Q: What does r²SCAN give for a Ga atom (bonded to 4 O; 2.86 Å from the defect) at an O vacancy with one H 2.5 Å away (charge -1; as H on metal; the missing O was bonded to 1 Ga and 2 Zn; the metals nearest to the vacant site are Ga at 1.6 Å, Zn at 1.7 Å, Zn at 2.2 Å, Ga at 2.9 Å and Ga at 3.3 Å) in amorphous Ga-Zn-O with Ga:Zn = 1:1 (remark: such values missed their lab check; a learned potential made the glass; metals trap two of the electrons; the sign means little, as η is near 1)?
A: The quadrupole interaction constant C_Q of the ⁷¹Ga nucleus is 22.1 MHz and the asymmetry parameter η of the electric field gradient tensor is 0.90.

Task: estimate the rev-vdW-DF2 result for gaseous Os(cod)(C7H7F) (C7H7F has SMILES Cc1ccc(F)cc1) (from the crystal with space group P21/c, 4 formula units per primitive cell, hypothetical packing copied from the Ru analogue, an ordered model of a disordered crystal).
Answer: dipole moment μ 2.91 D, lowest harmonic frequency ω_min 41 cm-1 and mean bond length ⟨d(Os–C)⟩ 2.212 Å

Q: What does rev-vdW-DF2 give for CH3O adsorbed on Ru(0001) precovered with 0.6 cymene per nm² (1.59 nm² cell, cymene: p-cymene) (remark: this method missed its lab check on clean surfaces; the clean surface's cell may differ in width)?
A: The adsorption energy relative to that on the clean surface (positive = destabilized) is 0.08 eV.

Q: What does r²SCAN+rVV10 give for Ar_i in monoclinic As2Se3 (P2_1/c, #14) (remark: the guest may have taken a host atom's site)?
A: The net atomic charge of Ar from Bader analysis, defect charge state +2 is -0.04 e.

Q: What does PBEsol + Landauer transport give for substitutional Mo on Sc sites at the Σ5 (310)[001] STGB in L1₂ Al3Sc (solute coverage 0.95 atoms/nm²) (remark: the same calculation in r2SCAN missed its lab check on pure metals' clean boundaries; may not be converged)?
A: The increase in resistance-area product over the clean boundary is 0.11 fΩ m², the areal resistance is 1.87 fΩ m², the 1 − T̄ (T̄ = mean electron transmission probability) is 52.0 % and the Landauer conductance per unit area is 0.2788 ×10¹⁵ S/m².

Task: estimate the rev-vdW-DF2 result for the reaction Al(iPr-amd)(CH3)* → Al(CH3)* + iPr-amd* on Al/Cu-terminated η2-CuAl(001) (axes b < c < a) (iPr-amd: N,N'-diisopropylacetamidinate) (remark: this method puts whole depositions too far uphill).
Answer: ΔE_rxn (species adsorbed separately) 0.35 eV

Q: What does r²SCAN with HSE06 band edges give for Co_Hf in ordered Hf0.5Zr0.5O2 (Cmmm, #65) (μi = μi(pure element) for every species) (remark: not checked against measurements)?
A: The midgap formation energy is 8.03 eV and the lowest-formation-energy charge state at midgap is -2 e.

Q: What does HSE give for the (F_O + Li_Ga) complex in beta-Ga2O3 (C2/m, #12) (charge 0, spin 1/2, on the Ga site with 4 O at a mean 1.84 Å and the O site with 3 Ga at a mean 1.91 Å, about C1 symmetry, nucleus: Ga with 4 O at 1.82 to 1.86 Å, 3.31 Å from the atom with the most spin) (remark: the isotropic part lacks core polarization)?
A: The ⁶⁹Ga A-tensor eigenvalue of least magnitude is -13.9 MHz, the middle principal value of A(⁶⁹Ga) by magnitude is -15.2 MHz and the gallium-69 hyperfine parameter along the principal axis of strongest coupling is -15.5 MHz.

Task: estimate the r²SCAN+rVV10 result for a 5-atom indium cluster on oxygen-covered W(110) (1/2 monolayer, three-fold hollows, 2×1) (most stable horizontal arrangement) (remark: the flat form isn't level).
Answer: minimum In–In distance within the cluster 3.07 Å, min. distance to a surface oxygen atom 2.28 Å, net atomic charge summed over the cluster, Bader method 1.61 e, Hirshfeld net spin population N↑ − N↓ of the cluster 0.0 μ_B and metal–support adhesion energy of the whole cluster, with the free cluster held in its adsorbed shape (positive if bound) 8.64 eV

Task: estimate the HSE06-D3(BJ)//r²SCAN+rVV10 result for the reaction CH3* + H* → CH4(g) (recombinative desorption) at two bonded surface atoms (Ga-CH3 and P-H) on GaP(110), otherwise clean (A_cell = 1.25 nm²) (remark: r2SCAN+rVV10 missed its lab check on barriers; a higher saddle may lie on the way).
Answer: Ea 1.89 eV and reverse activation barrier Ea,r with respect to the adsorbed products 1.88 eV

Task: estimate the PBEsol on HSE06 geometries result for the (Al_Sn + In_Sn) complex in rutile SnO2 (charge -1, spin 1/2, about Cs symmetry, nucleus: O with 1 Al at 1.95 Å and 2 Sn at 2.05 to 2.06 Å, 2.68 Å from the atom with the most spin, mean of 2 alike).
Answer: a_iso(¹⁷O) -3.31 MHz, electron–nuclear dipolar coupling constant T for ¹⁷O (A∥ = A_iso + 2T) -10.4 MHz, ¹⁷O nuclear quadrupole coupling e²Qq/h 4.77 MHz and Voronoi spin population of the atom 0.066 electrons

Q: What does r²SCAN+rVV10 give for the band of the O-H stretch of weakly hydrogen-bonded OH bonded to Si (one mode per cell) at the reacting site before the step Si-O-H* + HfCl4 → Si-O-HfCl3* + HCl (earlier: SiCl4 binds at O-H and loses Cl as HCl, then H2O replaces the grafted group's Cl with OH, releasing HCl (three times)) on hydroxylated α-cristobalite SiO2(101) (single silanols, 4.9 OH/nm²) (1.6 nm² per periodic cell) (remark: not checked against measurements)?
A: The IR intensity per cell with the field normal to the surface is 3.3 km/mol.

Q: What does HSE06 (partly with r²SCAN force constants) + T-matrix and Boltzmann transport give for W on In's site in ZnInGaO4 (R3m) (ordered model, charge +3, no free-carrier scattering, averaged over directions) (remark: the same calculation in r2SCAN missed its lab check on dopants that give free carriers; the defect's scattering is probably a little low; the change in the bonds probably reaches beyond the atoms calculated; the real, disordered material conducts heat much less well)?
A: The defect concentration at which κ_latt(300 K) is 50% below its defect-free value is 2e+20 per cm³.

Task: estimate the r²SCAN ΔSCF on r²SCAN+rVV10 geometries result for a surface Si atom (bonded to 2 Ge, and to 2 O of the adsorbate; 1.2 Å below the adsorbate-free surface's top heavy atom) beside reacted O2 (split into O (on Si) and O (on Ge and Si)) on buckled-dimer Si0.5Ge0.5(100)p(2×2) surface without adsorbates (0.82 nm⁻² coverage) (remark: one random arrangement of the alloy; other products may be lower).
Answer: EB(Si 2p3/2) (adsorbate-free surface E_vac = 0, calibrated to one experimental line) 105.74 eV, binding energy offset of the silicon 2p3/2 photoemission peak from the substrate's own peak 1.53 eV, initial-state contribution to the substrate-referenced silicon 2p3/2 binding-energy shift 1.03 eV and final-state contribution to the Si 2p3/2 core-level shift relative to the substrate peak 0.50 eV

Task: estimate the ωB97M-V//ωB97X-D3(BJ) result for gaseous Zr(NMe2)3(O2CH) (name: tris(dimethylamido)(formato)zirconium) (remark: not checked against measurements).
Answer: IP_vert 7.75 eV and IE_ad 6.87 eV

Q: What does r²SCAN + one-dimensional multiphonon theory with HSE06 coupling give for Si_Al in α-Al2O3 (R-3c, #167) (net magnetization 1 μB (q = 0), 0 μB (q = -1), metastable geometry for q = 0) (remark: it has rearranged away from the named sites; one charge is never the lowest (negative U); other routes probably dominate; such values missed their lab check badly, and real capture can be far faster)?
A: The hole capture cross section by direct multiphonon emission at room temperature for the defect in charge state -1 is 1.3e-24 cm².

Task: estimate the r²SCAN result for a Zn atom (bonded to 4 O; 3.54 Å from the defect) at an O vacancy with one H 3.7 Å away (charge -1; as H on metal; the missing O was bonded to 2 In and 2 Zn; the metals nearest to the vacant site are Zn at 1.8 Å, In at 2.0 Å, Zn at 2.3 Å, In at 2.7 Å and In at 3.4 Å) in amorphous In-Ga-Zn-O (In:Ga:Zn = 5:1:6) (remark: such values missed their lab check; a learned potential made the glass; it may ionize in a larger cell; metals trap two of the electrons, and in HSE06 such forms are almost never as stable as charge +1).
Answer: ⁶⁷Zn NMR quadrupolar coupling parameter C_Q 13.2 MHz and asymmetry parameter η of the electric field gradient tensor 0.58

Q: What does RPBE//rev-vdW-DF2 give for the reaction Ir(C2H4)2(Cp)* → Ir(C2H4)(Cp)* + C2H4* on Ir(211) precovered with 5.5 H per nm² (slab cell with a surface area of 1.82 nm²) (remark: an adsorbate's ring lies on the surface, and has nearly left its metal)?
A: The activation energy from the adsorbed reactant is 0.36 eV.

Task: estimate the rev-vdW-DF2 result for the reaction Co(iPr-dad)2* → Co(iPr-dad)* + iPr-dad* on Si-terminated CoSi2(111) precovered with 6.1 H per nm² (1.49 nm² cell, iPr-dad: 1,4-diisopropyl-1,4-diazabutadiene) (remark: a structure isn't fully relaxed).
Answer: cobalt-nitrogen distance in the activated complex (bond being broken) 2.49 Å, absolute value of the transition-state imaginary frequency, frozen slab 67 cm-1, net atomic Bader charges summed over the adsorbate in the transition state 0.10 e and ZPVE correction to the forward barrier height -0.02 eV

Task: estimate the r²SCAN result for polar orthorhombic (Pca21) Hf0.5Zr0.5O2 with N on 3.12% of the anion sites and compensating vacancies on 1.56% of the O sites ((111) film at +2% biaxial strain, one quasi-random Hf16Zr16O61N2 cell, single domain, axis 1 the long one and 3 along the polarization as counted from fluorite) (remark: not checked against measurements).
Answer: elastic stiffness constant C44 79 GPa, elastic stiffness constant C55 60 GPa and elastic stiffness constant C66 100 GPa

Task: estimate the rev-vdW-DF2 result for HCOOH* → HCO* + OH* on Mo(110) precovered with 6.2 O atoms/nm² (slab cell with a surface area of 1.12 nm²) (remark: this method missed its lab check on clean surfaces' barriers; the layer rearranges into a higher form than its reference, and a lower one may exist; any barrier to entering the layer is left out).
Answer: transition-state energy referenced to the vapour-phase reactant -0.97 eV

Task: estimate the HSE06 on r²SCAN geometries result for ZnSe (F-43m) with I replacing 3.12% of the Se atoms (6.9×10²⁰ cm⁻³) (non-SOC calculation, ordered array of neutral impurities, host at its undoped r2SCAN lattice constants) (remark: this method missed its lab check).
Answer: calculated electron-induced band gap change in the pristine host (jellium model, equal carrier density) -0.075 eV

Task: estimate the LAK on r²SCAN geometries result for an O atom (bonded to 2 Ga and 1 Zn at 1.86 to 2.00 Å) in amorphous In-Ga-Zn-O (In:Ga:Zn = 1:4:1) (defect-free, melt-quenched sample 6) (remark: such values missed their lab check; a learned potential made the glass).
Answer: electric quadrupole coupling constant C_Q of the O-17 nucleus 4.57 MHz

Q: What does r²SCAN give for interstitial P in orthorhombic YF3 (Pnma) (remark: the spin is unsure; a lower state may be missing)?
A: The unpaired electron number in the q = -4 state is 1, the local magnetic moment on the P atom in charge state 0, within its PAW sphere is 0.40 μ_B and the local magnetic moment on the P atom in charge state -4, within its PAW sphere is -0.03 μ_B.

Task: estimate the r²SCAN (VASP) result for Bi on N's site at the intrinsic stacking fault on (111) in AlN (F-43m) (charge 0).
Answer: ΔV_rel at a site remote from the fault plane 26.5 Å³

Q: What does ωB97M-V//r²SCAN+rVV10 give for Cl2 on the fluorinated (111) surface of bixbyite Y2O3 carrying 3.1 bridging F atoms per nm² (coverage 0.52 × 10¹⁴ cm⁻², molecular state) (remark: not checked against measurements; partly dissociated, with a bond stretched by over 18%; at best metastable, as a reacted form is lower in r2SCAN+rVV10)?
A: The E_slab+ads − E_slab − E_ads,free is -0.38 eV.

Task: estimate the LDA on r²SCAN+rVV10 geometries result for a free-standing brookite TiO2(111) slab with 4 cation layers (planes indexed using lattice constants 9.2, 5.4, 5.1 Å, after adsorption of 4 HF on each face of the 74 Å² cell) (remark: not checked against measurements; these methods wrongly put other TiO2 phases below rutile).
Answer: ΔE vs. bulk rutile (P42/mnm) + free HF at 0 K -156.3 meV per cation and bulk energy difference ΔE (parent crystal minus P42/mnm rutile) -31.7 meV per cation

Q: What does rev-vdW-DF2 give for Al(N(CH3)2)(CH3O)* ⟶ Al(CH3O)* + N(CH3)2* over the Al termination of D023-type ZrAl3(110)?
A: The aluminum-nitrogen distance in the activated complex (bond being broken) is 3.15 Å, the absolute value of the transition-state imaginary frequency, frozen slab is 130 cm-1, the net atomic Bader charges summed over the adsorbate in the transition state is -1.33 e and the ZPVE correction to the forward barrier height is -0.05 eV.

Task: estimate the r²SCAN+rVV10//rev-vdW-DF2 result for IrCl(CO)3* → Ir(CO)3* + Cl* on Si-terminated IrSi(011) (b < a < c) with 7.6 I nm⁻² preadsorbed (slab cell with a surface area of 1.57 nm²) (remark: the same calculation in rev-vdW-DF2 missed its lab check on clean surfaces' barriers; the saddle has no imaginary mode on a rigid slab; the layer rearranges into a higher form than its reference, and a lower one may exist; it binds differently on the clean surface).
Answer: ΔEa,app (covered − clean), with gas-phase reference states 4.71 eV

Task: estimate the r²SCAN+rVV10 result for zinc- and oxygen-doped cubic rocksalt Al0.67Sc0.33N (8.33% of cation sites and 8.33% of anion sites, respectively) (stress-free, Al28Sc16Zn4N44O4 SQS supercell, one configuration).
Answer: N effective coordination number 5.7, mean bond length around N 2.096 Å, O effective coordination number 4.6 and mean bond length around O 2.080 Å

Task: estimate the r²SCAN+rVV10 result for the etch step (*Si)3Si(CH3) + HF(g) + HF(g) → (*Si)3SiF + CH4(g) + HF(g) (HF replacing CH3, with a second HF as the proton's relay) on Si(111):CH3 (one CH3 bound to each first-layer Si) (A_cell = 1.15 nm²).
Answer: zero-point contribution to the activation barrier measured from the adsorbed reactant -0.11 eV, zero-point energy correction to the TS energy with respect to the isolated reactants 0.02 eV, zero-point energy correction to the co-adsorption energy of the two reactant molecules 0.13 eV and zero-point vibrational energy (ZPVE) correction to the reaction energy, with reactants and products at infinite separation 0.03 eV

Q: What does harmonic transition-state theory on optB88-vdW//rev-vdW-DF2 give for the reaction SiH2Cl2* → SiH2Cl* + Cl* on Si-terminated NbSi2(10-12) precovered with 16.3 F per nm² (1.53 nm² cell) (remark: the same calculation in rev-vdW-DF2 missed its lab check on clean surfaces' barriers; the layer has a lower arrangement that the search missed; the barrier may be far too high, as the path may not begin at the reactant's lowest pose; the surface itself rearranges; counts from the reactant's rearranged layer; the top may be too high, as its layer is in a higher form than the reactant's; may include a further rebuilding of the surface)?
A: The log10(reaction probability per collision from the gas) at 300 °C, site blocking by the layer ignored is -47.4.